Computed values

## PbB2S3F2 in P31m
optB86b-vdW results
remark: doubtful
reciprocal of the direction-averaged inverse hole effective mass: 0.553 mₑ

## CsRbHgTe in F-43m
WC results
reciprocal of the direction-averaged inverse hole effective mass: 0.846 mₑ
arithmetic mean of the Voigt and Reuss shear moduli: 7.43 GPa
polycrystalline Young's modulus (Hill): 19.02 GPa
elastic stiffness coefficient c11: 20.01 GPa
elastic stiffness coefficient c12: 11.59 GPa